Calculated properties

Calculations on orthorhombic Hf₈InGa₃C₄ [Imm2, #44] with r2SCAN meta-GGA yield an average distance d_avg from In to the 12 nearest atoms of 3.165 Å.
With r2SCAN meta-GGA, we obtain for orthorhombic Hf₃Ti₃AlIn [Pmm2, #25] an average distance d_avg from In to the 12 nearest atoms of 3.013 Å.